{"compound": "manganese titanium fluoride Mn2Ti2F15", "space_group": "C2, no. 5", "system": "(1 0 -1) facet", "method": "r2SCAN+U+rVV10", "surface formation energy [J m-2]": 0.5}